| Formula | System | Functional | Remark | Quadrupole coupling C_Q of ¹⁷O [MHz] | Field-gradient asymmetry η |
|---|---|---|---|---|---|
| low-density a-InGaZnO4 (ρ = 5.53 g/cm³) | O atom (bonded to 3 In and 1 Zn; 3.64 Å from the defect) at an O vacancy holding one H (charge +1; as H on metal; the missing O was bonded to 3 In and 1 Zn; nearest metals In at 1.8 Å, In at 2.5 Å, In at 2.8 Å, In at 2.9 Å and Zn at 3.0 Å) | r2SCAN | such values missed their lab check; a learned potential made the glass | 2.43 | 0.25 |